When a rhenium-for-yttrium substitution (Re<sub>Y</sub>) in orthorhombic yttrium fluoride is calculated with DD-RSH-CAM (remark: this charge state isn't settled), the distance from the Re atom to its nearest neighbour, F (charge -4) is 2.03 Å and the displacement of the Re atom from the lattice site (charge -4) is 1.55 Å.